DFT results

[PBEsol] CuAl2 (#140), randomly located fluorine interstitial defects (F_i), defect-to-lattice-site ratio 6.2:100: root-mean-square displacement of atoms from their ideal lattice positions = 0.18 Å, ε_max, largest principal strain against the volume-matched perfect crystal, in any cell, ±2 pp = 2.6 %, average interstitial–Al coordination number = 2
[PBEsol] NiAl (#221), random substitution of aluminum by zirconium, concentration 6% on the aluminum sublattice, 2.8 per 100 sites overall: root-mean-square displacement of atoms from their ideal lattice positions = 0.06 Å, ε_max, largest principal strain against the volume-matched perfect crystal, in any cell, ±2 pp = 0.3 %
[PBEsol] W (#229), random substitution of tungsten by niobium, defect-to-lattice-site ratio 6.0:100: root-mean-square displacement of atoms from their ideal lattice positions = 0.01 Å, ε_max, largest principal strain against the volume-matched perfect crystal, in any cell, ±2 pp = 0.1 %
[PBEsol] VSi2 (#180), randomly distributed Si vacancies, 18% of Si sites or 12.2 defects per 100 total sites, initial magnetic moments parallel (remark: the lattice partly rebuilt itself on relaxing; a cell changed shape, which a film might not allow): root-mean-square displacement of atoms from their ideal lattice positions = 0.37 Å, ε_max, largest principal strain against the volume-matched perfect crystal, in any cell, ±2 pp = 5.8 %
[PBEsol] Ru2Al3 (#139), anti-site disordering, long-range order parameter S = 0.50 (S = 1 fully ordered, S = 0 fully random), ferromagnetic starting moments (remark: a cell changed shape, which a film might not allow; relaxed without spin): root-mean-square displacement of atoms from their ideal lattice positions = 0.33 Å, ε_max, largest principal strain against the volume-matched perfect crystal, in any cell, ±2 pp = 5.4 %
[PBEsol] CoSi2 (#225), random substitution of cobalt by silver, concentration 36% on the cobalt sublattice, 12.1 per 100 sites overall: root-mean-square displacement of atoms from their ideal lattice positions = 0.23 Å, ε_max, largest principal strain against the volume-matched perfect crystal, in any cell, ±2 pp = 2.1 %
[PBEsol] Rh (#225), random substitution of rhodium by fluorine, defect-to-lattice-site ratio 5.8:100 (remark: many defects may have changed form on relaxing): root-mean-square displacement of atoms from their ideal lattice positions = 0.17 Å, ε_max, largest principal strain against the volume-matched perfect crystal, in any cell, ±2 pp = 0.2 %